formula  symmetry  method  computed band gap including spin-orbit coupling [eV]
Sr12Lu23BiO48 (strontium lutetium bismuth oxide)  Cm, #8  HSE  3.87